First-principles data

HSE06 predicts that Al4N2AsSb (P-4m2) has a calculated bandgap energy of 0.00 eV.

SCAN0 predicts that C6H4BrNO (P2_1/c) has a calculated minimum direct energy gap of 5.143 eV.

G0W0+BSE predicts that AlCl3 (P2_1/c) (under 8 GPa) has a binding energy of the lowest Q = 0 exciton of 0.626 eV and a refractive index n at 589 nm with electron-hole interaction of 1.963. In the lab, AlCl3 (hexagonal) at ambient pressure shows a refractive index of 1.56 (at 589 nm).

MACE-MPA-0 (machine-learned potential) predicts that MgBi2O6 (P-31m) has an elastic tensor component C44 of 37.52 GPa, a Voigt-Reuss-Hill Poisson ratio ν_VRH of 0.327, a longitudinal acoustic velocity (polycrystalline average) of 4.556 km/s, an isotropic aggregate VS of 2.311 km/s and a Debye temperature from elastic constants of 323.0 K.

HSE06 gives Cd2Zn3S2Te3 (R3m) (+2% biaxial strain parallel to (0001)) a cell volume per atom of 28.3 Å3/atom.

PBEsol gives CaB4O7 (Cmcm) (+3.6% biaxial strain parallel to (001)) an electron effective mass of 0.66 m_0.

r2SCAN predicts that UNi4Al (F-43m) (+2% biaxial strain in the (001) plane) has a crystallographic density Dx of 10.32 g/cc, an average distance from each atom to its closest neighbor of 2.512 angstrom, a minimum first-shell distance around Al of 2.772 angstrom, a longest Al bond length in the first coordination shell of 2.968 angstrom and a lattice strain perpendicular to the (001) planes of -2.383 %.

HSE06 predicts that YInTi2O7 (Imma) has a calculated bandgap energy of 2.99 eV.